Computed values

orthorhombic KHg2(110) slab [Imma, no. 74], 8.6 Å film by DFT (r2SCAN) => work function 2.7 eV
TiCo [Pm-3m], (110) surface, 6.2 Å film by DFT-PBEsol (remark: doubtful) => surface energy σ 2.0 J/m²
Ta3Ge2Si4, film with its surfaces parallel to the (001) planes, about 13 Å thick ({0001} on the underlying hexagonal axes), with Pt for the outermost Si by DFT-PBE => work function 4.8 eV
orthorhombic titanium(II) selenide [Pnma, no. 62] by DFT-PBEsol => electronic DOS in a window of about ±0.4 eV centered on the Fermi energy 0.614 states/eV per atom
orthorhombic Nb2CN [Imm2, no. 44] by DFT-PBE => electronic DOS in a window of about ±0.4 eV centered on the Fermi energy 0.501 states/eV per atom
orthorhombic cadmium monoantimonide(001) slab [Pbca, no. 61], 8.7 Å film by DFT (LDA) (remark: doubtful: it includes the strain energy of another functional's geometry) => surface energy σ 0.4 J/m²
cubic CdZnIn4O8 [F-43m, no. 216], neutral O self-interstitial, 28-atom cell, from the pure elements by PBE+D3 (remark: doubtful: it includes the strain energy of another functional's geometry) => formation enthalpy 1.8 eV
β-HgS [F-43m], (110) surface, 8.4 Å film by WC (remark: doubtful: it includes the strain energy of another functional's geometry) => surface energy σ 0.3 J/m²